Calculated properties

At the PBEsol level, NiGe$_2$ (nickel digermanide) in Cmce shows a magnetic moment of 0.00 μ_B/atom.
According to r2SCAN+rVV10, CsPd3Bi2 in P-3m1 has a magnetic moment of 0.00 μ_B/atom.
At the rev-vdW-DF2 level, Sr2BiI2 in P-3m1 shows a magnetic moment of 0.00 μ_B/atom.
At the r2SCAN level, Ag2Au3SeS4 in C2/m shows a magnetic moment of 0.00 μ_B/atom.
At the PBEsol level, BiOF (bismuthyl fluoride) in Fddd shows a magnetic moment of 0.00 μ_B/atom.
At the optB86b-vdW level, PbSbF9 in R-3 shows a magnetic moment of 0.00 μ_B/atom.
At the r2SCAN level, Si$_6$V$_7$W$_3$ in P$\bar{6}$2m shows a magnetic moment of 0.00 μ_B/atom.
According to r2SCAN+rVV10, Hf6CCl12 in R-3 has a magnetic moment of 0.00 μ_B/atom.